Relaxed structures from a DFT study of Ti substituting for Si at the Σ9 (221)[1-10] symmetric tilt grain boundary in fluorite CoSi2

They can include metastable forms and reference structures, such as a clean host or a free molecule. Learned potentials proposed many of the starting structures, and made any amorphous part.

A slab (Co84Si167Ti), relaxed in r2SCAN with the first 42 atoms held:
252
Lattice="11.276 0 0 0 11.276 0 0 0 37.57" pbc="T T F"
Si 0.838 6.887 16.794
Si 4.597 6.887 16.794
Si 8.356 6.887 16.794
Si 2.748 1.218 16.913
Si 6.507 1.218 16.913
Si 10.266 1.218 16.913
Co 0.875 2.453 17.428
Co 4.633 2.453 17.428
Co 8.392 2.453 17.428
Si 2.754 3.601 17.701
Si 6.513 3.601 17.701
Si 10.271 3.601 17.701
Si 0.875 9.292 17.97
Si 4.634 9.292 17.97
Si 8.392 9.292 17.97
Co 2.731 10.625 18.199
Co 6.49 10.625 18.199
Co 10.249 10.625 18.199
Si 0.838 0.519 18.541
Si 4.596 0.519 18.541
Si 8.355 0.519 18.541
Si 1.045 6.157 19.025
Si 4.804 6.157 19.025
Si 8.562 6.157 19.025
Co 2.91 4.987 19.367
Co 6.669 4.987 19.367
Co 10.427 4.987 19.367
Si 1.008 3.654 19.596
Si 4.766 3.654 19.596
Si 8.525 3.654 19.596
Si 2.888 9.239 19.865
Si 6.646 9.239 19.865
Si 10.405 9.239 19.865
Co 1.008 8.091 20.138
Co 4.767 8.091 20.138
Co 8.525 8.091 20.138
Si 2.893 6.856 20.653
Si 6.652 6.856 20.653
Si 10.41 6.856 20.653
Si 1.044 1.249 20.772
Si 4.803 1.249 20.772
Si 8.562 1.249 20.772
Si 2.748 5.024 6.491
Si 6.506 5.024 6.491
Si 10.265 5.024 6.491
Co 0.867 6.328 6.803
Co 4.626 6.328 6.803
Co 8.385 6.328 6.803
Si 2.747 7.515 7.315
Si 6.506 7.515 7.316
Si 10.265 7.515 7.316
Si 0.867 1.932 7.374
Si 4.626 1.931 7.374
Si 8.385 1.932 7.374
Co 2.746 3.15 7.701
Co 6.505 3.149 7.701
Co 10.263 3.15 7.701
Si 0.867 4.425 8.098
Si 4.625 4.425 8.098
Si 8.384 4.425 8.098
Si 2.746 10.045 8.156
Si 6.505 10.044 8.156
Si 10.263 10.044 8.155
Co 0.866 11.248 8.526
Co 4.625 11.248 8.526
Co 8.383 11.248 8.526
Si 6.504 1.25 8.993
Si 2.746 1.25 8.993
Si 10.263 1.25 8.993
Si 0.868 6.908 9.006
Si 4.627 6.908 9.006
Si 8.386 6.908 9.006
Co 2.748 8.147 9.487
Co 6.506 8.147 9.487
Co 10.265 8.147 9.487
Si 2.745 3.777 9.894
Si 6.504 3.777 9.894
Si 10.263 3.777 9.894
Si 0.867 9.398 9.897
Si 4.625 9.398 9.897
Si 8.384 9.398 9.897
Co 0.865 5.031 10.329
Co 4.624 5.031 10.329
Co 8.383 5.031 10.329
Si 0.863 0.62 10.74
Si 4.622 0.619 10.74
Si 8.381 0.619 10.74
Si 2.744 6.264 10.802
Si 6.502 6.264 10.802
Si 10.261 6.264 10.802
Co 2.742 1.88 11.198
Co 6.5 1.88 11.198
Co 10.259 1.88 11.198
Si 0.861 3.137 11.651
Si 4.62 3.137 11.651
Si 8.378 3.137 11.652
Si 2.74 8.77 11.697
Si 6.499 8.77 11.698
Si 10.258 8.77 11.697
Co 0.862 10.028 12.104
Co 4.62 10.028 12.105
Co 8.379 10.028 12.105
Si 2.74 0.001 12.517
Si 6.499 0.001 12.517
Si 10.258 0.001 12.517
Si 0.86 5.641 12.553
Si 4.619 5.641 12.553
Si 8.377 5.641 12.553
Co 2.738 6.886 13.025
Co 6.497 6.886 13.026
Co 10.256 6.886 13.025
Si 2.738 2.519 13.41
Si 6.497 2.519 13.41
Si 10.255 2.519 13.41
Si 0.857 8.155 13.439
Si 4.616 8.155 13.439
Si 8.374 8.155 13.439
Co 0.856 3.771 13.885
Co 4.615 3.771 13.885
Co 8.373 3.771 13.886
Si 0.859 10.637 14.316
Si 4.617 10.637 14.316
Si 8.376 10.637 14.316
Si 2.734 5.017 14.364
Si 6.492 5.017 14.365
Si 10.251 5.017 14.364
Co 2.738 0.626 14.717
Co 6.497 0.627 14.717
Co 10.255 0.627 14.717
Si 0.858 1.861 15.167
Si 4.616 1.861 15.167
Si 8.375 1.861 15.167
Si 2.726 7.503 15.214
Si 6.485 7.503 15.214
Si 10.244 7.503 15.214
Co 0.851 8.763 15.686
Co 4.61 8.763 15.686
Co 8.369 8.763 15.686
Si 2.732 10.015 16.049
Si 6.491 10.015 16.049
Si 10.249 10.015 16.049
Si 0.854 4.339 16.059
Si 4.613 4.339 16.059
Si 8.372 4.339 16.059
Co 2.722 5.628 16.664
Co 6.481 5.629 16.668
Co 10.239 5.628 16.666
Co 2.921 11.266 20.912
Co 6.68 11.266 20.896
Co 10.437 11.265 20.907
Si 2.91 4.375 21.516
Si 6.668 4.376 21.518
Si 10.429 4.376 21.517
Si 1.03 9.977 21.51
Si 4.788 9.977 21.508
Si 8.548 9.975 21.511
Co 1.034 3.123 21.878
Co 4.79 3.123 21.881
Co 8.552 3.124 21.882
Si 6.678 1.862 22.349
Si 2.917 1.861 22.37
Si 10.436 1.863 22.361
Si 1.025 7.499 22.395
Si 4.79 7.499 22.396
Si 8.543 7.496 22.398
Co 2.91 6.269 22.838
Co 10.423 6.267 22.843
Co 6.668 6.262 22.85
Si 1.031 5.001 23.243
Si 4.787 4.997 23.247
Si 6.673 10.646 23.196
Si 2.912 10.66 23.217
Si 10.43 10.654 23.211
Si 8.549 4.996 23.256
Co 1.031 9.407 23.686
Co 4.793 9.409 23.684
Co 8.551 9.402 23.688
Si 1.037 2.512 24.121
Si 4.797 2.503 24.123
Si 8.557 2.508 24.127
Si 2.912 8.159 24.145
Si 6.669 8.15 24.162
Si 10.427 8.152 24.157
Co 6.677 1.233 24.53
Co 10.436 1.248 24.558
Co 2.915 1.254 24.581
Si 1.038 0.003 25.019
Si 4.795 0.002 25.022
Si 2.925 5.633 25.024
Si 6.677 5.623 25.046
Si 10.434 5.631 25.034
Si 8.558 11.274 25.016
Co 1.048 4.384 25.437
Co 4.797 4.37 25.453
Co 8.564 4.378 25.469
Si 2.926 3.125 25.925
Si 6.682 3.115 25.862
Si 10.44 3.12 25.909
Si 1.031 8.778 25.917
Si 4.788 8.78 25.918
Si 8.541 8.755 25.919
Co 2.913 7.512 26.349
Co 6.644 7.497 26.378
Co 10.43 7.5 26.371
Si 6.684 0.601 26.754
Si 10.434 0.644 26.791
Si 2.933 0.691 26.831
Si 4.767 6.233 26.807
Si 1.038 6.263 26.792
Si 8.536 6.251 26.811
Co 1.056 10.671 27.242
Co 4.784 10.671 27.248
Co 8.566 10.652 27.238
Si 4.845 3.705 27.644
Si 1.045 3.811 27.575
Si 8.571 3.741 27.679
Si 2.922 9.396 27.664
Si 6.671 9.398 27.67
Si 10.445 9.402 27.665
Co 6.718 2.465 28.047
Co 10.489 2.526 28.139
Co 2.929 2.612 28.225
Si 1.056 1.222 28.529
Si 4.822 1.27 28.575
Si 8.597 1.262 28.57
Si 6.584 6.805 28.571
Si 2.869 6.893 28.566
Si 10.415 6.874 28.575
Co 4.683 5.541 28.996
Co 1.016 5.616 29.027
Co 8.493 5.619 29.02
Si 6.644 4.357 29.408
Si 10.293 4.454 29.514
Si 4.825 10.03 29.462
Si 8.543 10.037 29.46
Si 1.044 10.075 29.484
Co 6.668 8.706 29.85
Co 2.921 8.813 29.861
Co 10.436 8.787 29.862
Ti 1.178 3.344 30.048
Si 6.702 1.896 30.243
Si 4.771 7.534 30.157
Si 1.033 7.584 30.171
Si 8.567 7.561 30.169
Si 3.125 1.847 30.424
Si 10.338 1.941 30.41
Co 1.053 0.757 30.741
Co 4.909 0.605 30.769
Co 8.537 0.655 30.764
Si 10.461 10.698 31.035
Si 6.732 10.563 31.086
Si 2.919 10.71 31.055

A slab (Co84Si167Ti), relaxed in r2SCAN with the first 42 atoms held:
252
Lattice="11.276 0 0 0 11.276 0 0 0 37.57" pbc="T T F"
Si 0.838 6.887 16.794
Si 4.597 6.887 16.794
Si 8.356 6.887 16.794
Si 2.748 1.218 16.913
Si 6.507 1.218 16.913
Si 10.266 1.218 16.913
Co 0.875 2.453 17.428
Co 4.633 2.453 17.428
Co 8.392 2.453 17.428
Si 2.754 3.601 17.701
Si 6.513 3.601 17.701
Si 10.271 3.601 17.701
Si 0.875 9.292 17.97
Si 4.634 9.292 17.97
Si 8.392 9.292 17.97
Co 2.731 10.625 18.199
Co 6.49 10.625 18.199
Co 10.249 10.625 18.199
Si 0.838 0.519 18.541
Si 4.596 0.519 18.541
Si 8.355 0.519 18.541
Si 1.045 6.157 19.025
Si 4.804 6.157 19.025
Si 8.562 6.157 19.025
Co 2.91 4.987 19.367
Co 6.669 4.987 19.367
Co 10.427 4.987 19.367
Si 1.008 3.654 19.596
Si 4.766 3.654 19.596
Si 8.525 3.654 19.596
Si 2.888 9.239 19.865
Si 6.646 9.239 19.865
Si 10.405 9.239 19.865
Co 1.008 8.091 20.138
Co 4.767 8.091 20.138
Co 8.525 8.091 20.138
Si 2.893 6.856 20.653
Si 6.652 6.856 20.653
Si 10.41 6.856 20.653
Si 1.044 1.249 20.772
Si 4.803 1.249 20.772
Si 8.562 1.249 20.772
Si 2.748 5.023 6.491
Si 6.506 5.023 6.491
Si 10.265 5.023 6.491
Co 0.867 6.327 6.803
Co 4.626 6.327 6.803
Co 8.385 6.327 6.803
Si 2.747 7.514 7.316
Si 6.506 7.514 7.316
Si 10.265 7.514 7.316
Si 0.867 1.931 7.373
Si 4.626 1.931 7.373
Si 8.385 1.931 7.373
Co 2.746 3.149 7.701
Co 6.505 3.149 7.701
Co 10.263 3.149 7.701
Si 0.867 4.425 8.098
Si 4.625 4.425 8.098
Si 8.384 4.425 8.098
Si 2.746 10.045 8.156
Si 6.505 10.045 8.156
Si 10.263 10.044 8.156
Co 0.866 11.247 8.526
Co 4.625 11.248 8.527
Co 8.383 11.247 8.527
Si 2.746 1.25 8.993
Si 6.504 1.25 8.993
Si 10.263 1.25 8.993
Si 0.869 6.907 9.007
Si 4.627 6.907 9.007
Si 8.386 6.907 9.007
Co 2.748 8.147 9.487
Co 6.506 8.147 9.487
Co 10.265 8.147 9.487
Si 2.745 3.777 9.894
Si 6.504 3.777 9.894
Si 10.263 3.777 9.894
Si 0.867 9.398 9.897
Si 4.625 9.398 9.897
Si 8.384 9.398 9.897
Co 0.865 5.03 10.329
Co 4.624 5.03 10.329
Co 8.383 5.03 10.329
Si 0.864 0.619 10.74
Si 4.622 0.619 10.741
Si 8.381 0.619 10.741
Si 2.743 6.263 10.802
Si 6.502 6.263 10.802
Si 10.261 6.263 10.802
Co 2.742 1.88 11.198
Co 6.5 1.88 11.198
Co 10.259 1.88 11.198
Si 0.861 3.137 11.652
Si 4.62 3.137 11.652
Si 8.379 3.137 11.652
Si 2.74 8.769 11.697
Si 6.499 8.769 11.698
Si 10.258 8.769 11.698
Co 0.862 10.028 12.105
Co 4.62 10.028 12.105
Co 8.379 10.028 12.105
Si 2.741 0.001 12.517
Si 6.499 0.001 12.517
Si 10.258 0.001 12.517
Si 0.86 5.641 12.553
Si 4.619 5.641 12.553
Si 8.377 5.641 12.553
Co 2.739 6.886 13.025
Co 6.497 6.886 13.026
Co 10.256 6.886 13.025
Si 2.738 2.519 13.41
Si 6.497 2.519 13.41
Si 10.255 2.519 13.41
Si 0.857 8.155 13.439
Si 4.616 8.155 13.439
Si 8.375 8.155 13.439
Co 0.857 3.772 13.886
Co 4.615 3.772 13.886
Co 8.374 3.772 13.886
Si 0.859 10.637 14.316
Si 4.618 10.637 14.316
Si 8.376 10.637 14.316
Si 2.734 5.017 14.365
Si 6.493 5.017 14.366
Si 10.251 5.017 14.365
Co 2.738 0.627 14.717
Co 6.497 0.627 14.717
Co 10.255 0.627 14.717
Si 0.858 1.861 15.166
Si 4.617 1.861 15.167
Si 8.376 1.861 15.167
Si 2.726 7.503 15.214
Si 6.485 7.503 15.214
Si 10.244 7.503 15.214
Co 0.851 8.763 15.685
Co 4.61 8.762 15.686
Co 8.369 8.762 15.686
Si 2.732 10.015 16.049
Si 6.491 10.015 16.049
Si 10.25 10.016 16.049
Si 0.854 4.34 16.06
Si 4.613 4.34 16.06
Si 8.371 4.34 16.06
Co 2.722 5.63 16.668
Co 6.481 5.63 16.669
Co 10.239 5.63 16.668
Co 2.923 11.269 20.892
Co 6.68 11.265 20.901
Co 10.437 11.269 20.892
Si 2.908 4.384 21.52
Si 6.669 4.38 21.518
Si 10.429 4.384 21.52
Si 1.031 9.98 21.501
Si 4.791 9.975 21.512
Si 8.547 9.974 21.513
Co 1.033 3.125 21.873
Co 4.789 3.129 21.88
Co 8.554 3.13 21.881
Si 2.919 1.865 22.349
Si 6.677 1.871 22.338
Si 10.435 1.865 22.35
Si 1.028 7.502 22.394
Si 4.787 7.5 22.398
Si 8.543 7.5 22.399
Co 2.908 6.27 22.858
Co 6.666 6.265 22.854
Co 10.425 6.271 22.859
Si 1.03 4.996 23.243
Si 2.918 10.65 23.188
Si 6.672 10.652 23.206
Si 10.427 10.65 23.19
Si 4.789 5.002 23.256
Si 8.546 5.002 23.257
Co 1.035 9.415 23.673
Co 4.792 9.4 23.694
Co 8.554 9.401 23.694
Si 1.037 2.502 24.112
Si 4.789 2.522 24.128
Si 8.561 2.523 24.128
Si 2.924 8.141 24.187
Si 6.673 8.147 24.174
Si 10.422 8.141 24.189
Co 2.913 1.233 24.535
Co 10.437 1.234 24.536
Co 6.675 1.264 24.514
Si 4.809 0.011 25.009
Si 8.542 0.011 25.008
Si 1.037 0.005 25.051
Si 6.674 5.647 25.058
Si 2.923 5.658 25.058
Si 10.426 5.658 25.059
Co 1.038 4.364 25.443
Co 4.788 4.404 25.475
Co 8.564 4.405 25.476
Si 1.037 8.812 25.813
Si 2.922 3.124 25.858
Si 6.677 3.142 25.853
Si 10.432 3.125 25.859
Si 4.802 8.768 25.92
Si 8.549 8.769 25.922
Co 2.888 7.53 26.447
Co 6.677 7.513 26.405
Co 10.465 7.53 26.449
Si 6.677 0.649 26.736
Si 1.04 6.144 26.749
Si 2.905 0.628 26.758
Si 10.45 0.63 26.759
Si 4.796 6.257 26.857
Si 8.559 6.257 26.859
Co 4.828 10.696 27.238
Co 8.528 10.698 27.237
Co 1.041 10.619 27.308
Si 1.041 3.761 27.686
Si 4.807 3.762 27.687
Si 8.552 3.762 27.688
Si 6.68 9.424 27.678
Si 3.05 9.501 27.664
Si 10.307 9.504 27.663
Co 2.918 2.494 28.047
Co 6.679 2.505 28.036
Co 10.443 2.495 28.048
Ti 1.04 8.148 28.3
Si 1.042 1.287 28.59
Si 4.806 1.292 28.569
Si 8.555 1.294 28.569
Si 6.678 6.886 28.62
Si 3.046 6.795 28.719
Si 10.313 6.793 28.723
Co 1.042 5.628 28.997
Co 4.839 5.583 29.088
Co 8.518 5.583 29.088
Si 2.914 4.348 29.425
Si 10.445 4.348 29.428
Si 6.679 4.345 29.497
Si 4.805 10.098 29.488
Si 8.553 10.1 29.487
Si 1.043 10.219 29.689
Co 2.921 8.845 29.867
Co 6.679 8.834 29.874
Co 10.437 8.848 29.864
Si 6.68 1.963 30.248
Si 4.837 7.609 30.229
Si 8.523 7.61 30.228
Si 2.937 1.98 30.281
Si 10.424 1.983 30.283
Co 4.809 0.73 30.77
Co 8.55 0.732 30.77
Co 1.042 0.815 30.84
Si 6.68 10.724 31.081
Si 2.975 10.755 31.121
Si 10.385 10.756 31.119

A slab (Co84Si167Ti), relaxed in r2SCAN with the first 42 atoms held:
252
Lattice="11.276 0 0 0 11.276 0 0 0 37.57" pbc="T T F"
Si 0.838 6.887 16.794
Si 4.597 6.887 16.794
Si 8.356 6.887 16.794
Si 2.748 1.218 16.913
Si 6.507 1.218 16.913
Si 10.266 1.218 16.913
Co 0.875 2.453 17.428
Co 4.633 2.453 17.428
Co 8.392 2.453 17.428
Si 2.754 3.601 17.701
Si 6.513 3.601 17.701
Si 10.271 3.601 17.701
Si 0.875 9.292 17.97
Si 4.634 9.292 17.97
Si 8.392 9.292 17.97
Co 2.731 10.625 18.199
Co 6.49 10.625 18.199
Co 10.249 10.625 18.199
Si 0.838 0.519 18.541
Si 4.596 0.519 18.541
Si 8.355 0.519 18.541
Si 1.045 6.157 19.025
Si 4.804 6.157 19.025
Si 8.562 6.157 19.025
Co 2.91 4.987 19.367
Co 6.669 4.987 19.367
Co 10.427 4.987 19.367
Si 1.008 3.654 19.596
Si 4.766 3.654 19.596
Si 8.525 3.654 19.596
Si 2.888 9.239 19.865
Si 6.646 9.239 19.865
Si 10.405 9.239 19.865
Co 1.008 8.091 20.138
Co 4.767 8.091 20.138
Co 8.525 8.091 20.138
Si 2.893 6.856 20.653
Si 6.652 6.856 20.653
Si 10.41 6.856 20.653
Si 1.044 1.249 20.772
Si 4.803 1.249 20.772
Si 8.562 1.249 20.772
Si 2.747 5.019 6.489
Si 6.506 5.018 6.489
Si 10.264 5.018 6.489
Co 0.867 6.322 6.801
Co 4.625 6.322 6.801
Co 8.384 6.322 6.801
Si 2.747 7.509 7.314
Si 6.505 7.509 7.314
Si 10.264 7.51 7.314
Si 0.867 1.926 7.371
Si 4.625 1.926 7.371
Si 8.384 1.926 7.371
Co 2.745 3.144 7.698
Co 6.504 3.144 7.698
Co 10.263 3.144 7.698
Si 0.866 4.42 8.096
Si 4.625 4.42 8.096
Si 8.383 4.42 8.096
Si 2.745 10.04 8.154
Si 6.504 10.04 8.154
Si 10.263 10.04 8.154
Co 0.865 11.243 8.524
Co 4.624 11.243 8.524
Co 8.383 11.243 8.524
Si 2.745 1.246 8.992
Si 6.504 1.246 8.992
Si 10.262 1.245 8.992
Si 0.868 6.904 9.005
Si 4.627 6.903 9.005
Si 8.385 6.904 9.005
Co 2.747 8.143 9.485
Co 6.506 8.143 9.485
Co 10.264 8.143 9.486
Si 2.745 3.773 9.892
Si 6.504 3.773 9.891
Si 10.262 3.773 9.892
Si 0.866 9.394 9.896
Si 4.625 9.394 9.896
Si 8.384 9.394 9.896
Co 0.865 5.027 10.327
Co 4.623 5.027 10.327
Co 8.382 5.027 10.327
Si 0.863 0.616 10.739
Si 4.622 0.616 10.739
Si 8.38 0.616 10.739
Si 2.743 6.26 10.801
Si 6.502 6.26 10.801
Si 10.26 6.26 10.801
Co 2.741 1.876 11.196
Co 6.5 1.876 11.196
Co 10.258 1.876 11.196
Si 0.861 3.133 11.651
Si 4.62 3.133 11.651
Si 8.378 3.133 11.651
Si 2.74 8.766 11.695
Si 6.499 8.766 11.696
Si 10.257 8.766 11.696
Co 0.861 10.025 12.104
Co 4.62 10.025 12.104
Co 8.378 10.025 12.104
Si 2.74 11.274 12.516
Si 6.499 11.274 12.516
Si 10.258 11.274 12.517
Si 0.86 5.638 12.551
Si 4.618 5.638 12.551
Si 8.377 5.638 12.551
Co 2.738 6.884 13.024
Co 6.497 6.884 13.024
Co 10.255 6.884 13.024
Si 2.738 2.517 13.409
Si 6.496 2.517 13.408
Si 10.255 2.517 13.408
Si 0.857 8.152 13.438
Si 4.615 8.152 13.438
Si 8.374 8.152 13.438
Co 0.856 3.77 13.884
Co 4.615 3.77 13.884
Co 8.374 3.769 13.885
Si 0.859 10.636 14.315
Si 4.617 10.636 14.315
Si 8.376 10.636 14.315
Si 2.734 5.015 14.364
Si 6.492 5.015 14.364
Si 10.251 5.015 14.364
Co 2.738 0.625 14.716
Co 6.496 0.625 14.716
Co 10.255 0.625 14.716
Si 0.858 1.86 15.166
Si 4.616 1.86 15.166
Si 8.375 1.859 15.166
Si 2.727 7.502 15.213
Si 6.485 7.502 15.213
Si 10.244 7.502 15.213
Co 0.851 8.762 15.685
Co 4.61 8.762 15.685
Co 8.369 8.761 15.685
Si 2.732 10.015 16.049
Si 6.491 10.015 16.049
Si 10.25 10.015 16.049
Si 0.854 4.339 16.059
Si 4.613 4.338 16.058
Si 8.372 4.338 16.059
Co 2.722 5.628 16.664
Co 6.481 5.629 16.667
Co 10.239 5.629 16.668
Co 2.921 11.267 20.894
Co 6.68 11.265 20.899
Co 10.439 11.265 20.901
Si 2.91 4.376 21.518
Si 6.67 4.379 21.518
Si 10.427 4.38 21.518
Si 1.033 9.975 21.514
Si 4.789 9.976 21.513
Si 8.549 9.976 21.51
Co 1.03 3.126 21.878
Co 4.796 3.126 21.877
Co 8.551 3.123 21.881
Si 2.919 1.866 22.348
Si 6.677 1.861 22.354
Si 10.436 1.861 22.355
Si 1.03 7.503 22.402
Si 4.785 7.503 22.401
Si 8.545 7.501 22.399
Co 2.908 6.264 22.847
Co 6.665 6.27 22.849
Co 10.428 6.271 22.849
Si 8.548 5.007 23.233
Si 10.433 10.65 23.203
Si 2.915 10.656 23.198
Si 6.674 10.65 23.202
Si 1.03 4.999 23.253
Si 4.789 4.999 23.253
Co 1.04 9.409 23.697
Co 4.793 9.41 23.696
Co 8.554 9.405 23.687
Si 1.039 2.517 24.12
Si 4.797 2.517 24.119
Si 8.557 2.515 24.129
Si 2.917 8.146 24.163
Si 6.675 8.153 24.17
Si 10.433 8.154 24.171
Co 6.674 1.236 24.544
Co 10.44 1.236 24.546
Co 2.919 1.252 24.529
Si 2.919 5.633 25.047
Si 1.035 11.265 25.044
Si 4.805 11.265 25.043
Si 8.557 11.268 25.025
Si 6.667 5.655 25.051
Si 10.447 5.655 25.052
Co 8.559 4.419 25.436
Co 1.044 4.385 25.462
Co 4.796 4.385 25.461
Si 6.689 3.145 25.835
Si 10.428 3.145 25.835
Si 2.921 3.13 25.908
Si 1.035 8.785 25.929
Si 4.806 8.785 25.927
Si 8.558 8.777 25.919
Co 2.922 7.496 26.378
Co 6.676 7.531 26.393
Co 10.443 7.531 26.394
Si 2.922 0.648 26.673
Si 6.683 0.61 26.764
Si 10.438 0.61 26.766
Si 1.039 6.251 26.822
Si 4.806 6.251 26.821
Si 8.56 6.267 26.831
Co 1.074 10.665 27.313
Co 4.773 10.665 27.311
Co 8.561 10.653 27.265
Si 8.561 3.804 27.646
Si 2.925 9.314 27.634
Si 1.064 3.776 27.675
Si 4.781 3.776 27.674
Si 6.68 9.408 27.713
Si 10.445 9.408 27.713
Co 6.722 2.542 28.02
Co 10.401 2.542 28.021
Co 2.924 2.451 28.116
Si 8.562 1.287 28.547
Si 0.909 1.374 28.504
Si 4.941 1.372 28.504
Si 2.924 6.896 28.618
Si 6.693 6.887 28.597
Si 10.43 6.887 28.598
Co 1.05 5.619 29.032
Co 4.799 5.619 29.03
Co 8.562 5.61 29.052
Ti 2.924 0.083 29.216
Si 6.677 4.397 29.414
Si 10.448 4.398 29.415
Si 2.925 4.367 29.471
Si 8.562 10.067 29.494
Si 0.926 9.969 29.583
Si 4.924 9.969 29.58
Co 2.926 8.829 29.876
Co 6.725 8.766 29.936
Co 10.401 8.766 29.936
Si 6.697 1.972 30.25
Si 1.045 7.53 30.2
Si 4.807 7.53 30.2
Si 10.428 1.971 30.25
Si 8.563 7.518 30.253
Si 2.923 2.245 30.599
Co 1.023 0.768 30.683
Co 4.826 0.766 30.682
Co 8.562 0.743 30.755
Si 6.715 10.748 31.067
Si 10.41 10.748 31.068
